Zn2NiAsO6 (C2/c, #15) was studied in r2SCAN+U, where its mean spins with what they induce (Ni) equals 1 μB.

Within DFT-r2SCAN, CuInTiS3 (Cmcm, #63) is found to have an electrons per atom (filled shells, Cu 3d) of 9.6, a band centre from the Fermi level (filled shells, Cu 3d) of -3.09 eV, an electrons per atom (filled shells, In 5s) of 1.7, a band centre from the Fermi level (filled shells, In 5s) of -3.50 eV, an electrons per atom (filled shells, In 5p) of 1.0 and an electrons per atom (filled shells, Ti 3d) of 2.7.

Within DFT-r2SCAN, ScTaRu (Cmcm, #63) is found to have an interband ε2 (3 eV) of 16 and an interband ε2 (5 eV) of 13.

Within DFT-r2SCAN, Cr2Rh3Pt4 (C2/m, #12) is found to have a states at Fermi level with spin-orbit coupling of 1.13 per eV per atom and a cohesive energy with spin-orbit coupling of 5.04 eV/atom.

BaPd2InAl (P4/nmm, #129) was studied in DFT-r2SCAN, where its electrons per atom (filled shells, In 5p) equals 2.1, its band centre from the Fermi level (filled shells, In 5p) equals -2.74 eV, its electrons per atom (filled shells, Al 3p) equals 2.2 and its band centre from the Fermi level (filled shells, Al 3p) equals -2.47 eV.

Within r2SCAN+U, VSiF6 (R-3, #148) is found to have an elastic constant (C15) of -17.9 GPa.

Within DFT-r2SCAN, Sc4MgRh (F-43m, #216) is found to have a states at the Fermi level of 1.03 per eV per atom.

Within r2SCAN+rVV10, Cs3RuO3 (Cmcm) is found to have an electron density of states mass of 9.1 m_e, an effective density of conduction states at 300 K of 6.9e+20 per cm³, a distance to the next conduction band of its spin of 0.00 eV, a hole mass of 27 m_e, a hole density of states mass of 10 m_e and an effective density of valence states at 300 K of 8.5e+20 per cm³.

Within DFT-r2SCAN, La3BiO3 (C2/m) is found to have a bulk over shear modulus of 2.41, a longitudinal sound speed of 4.27 km/s, a transverse sound speed of 2.21 km/s, a mean sound speed of 2.47 km/s, a Debye temperature of 261 K and a minimum lattice thermal conductivity of 0.61 W/(m K).

Within DFT-r2SCAN, TiTaNb14 (Cmmm, #65) is found to have a mean Bader basin volume (Ti) of 12.0 Å³, a mean Bader basin volume (Ta) of 19.9 Å³ and a mean Bader basin volume (Nb) of 18.2 Å³.

Within DFT-r2SCAN, Mn2CoB2 (Cmmm) is found to have a net moment of 1.39 μB/atom.

La2Se2S (Cmc21, #36) was studied in r2SCAN + spin-orbit coupling, where its valence spin splitting equals 0.00 meV, its valence spin splitting coefficient α equals 0.08 eV Å and its conduction spin splitting equals 0.00 meV.